First-principles data

ZnIn₂SnO₆ (space group R3̄, #148) by DFT-PBEsol → elastic stiffness constant C13 77.00 GPa, elastic stiffness constant C33 189.5 GPa, elastic stiffness constant C44 51.01 GPa, Poisson's ratio from the Hill-averaged bulk and shear moduli 0.316, longitudinal acoustic velocity (polycrystalline average) 5.575 km/s, transverse acoustic velocity v_T in polycrystalline form 2.894 km/s
BeHgCd2S4 (space group R3m) by DFT-PBEsol → elastic stiffness constant C13 50.51 GPa, elastic stiffness constant C33 132.8 GPa, elastic stiffness constant C44 17.15 GPa, Poisson's ratio from the Hill-averaged bulk and shear moduli 0.373, longitudinal acoustic velocity (polycrystalline average) 4.072 km/s, transverse acoustic velocity v_T in polycrystalline form 1.834 km/s
NbVS₃Te (space group P3m1, #156) by rVV10 → elastic stiffness constant C13 14.05 GPa, elastic stiffness constant C33 57.41 GPa, elastic stiffness constant C44 6.49 GPa, max. atomic spin moment m_s 0.724 μ_B, Poisson's ratio from the Hill-averaged bulk and shear moduli 0.308
CdSnO₃ (cadmium metastannate) (space group R3c, #161) by DFT-PBEsol → elastic stiffness constant C13 109.6 GPa, elastic stiffness constant C33 197.4 GPa, elastic stiffness constant C44 72.15 GPa, Poisson's ratio from the Hill-averaged bulk and shear moduli 0.308, longitudinal acoustic velocity (polycrystalline average) 5.900 km/s, transverse acoustic velocity v_T in polycrystalline form 3.108 km/s [measured: CdSnO3 (perovskite structure, Pnma): longitudinal speed of sound 6.33 km/s (polycrystal), transverse speed of sound 3.38 km/s (polycrystal)]